We ran DFT-r2SCAN on the 193Ir Mössbauer spectrum of Ir3 La2 Pt1 Sb4 [P-4m2, no. 115] and found that its mean isomer shift against Ir metal is -0.38 mm/s.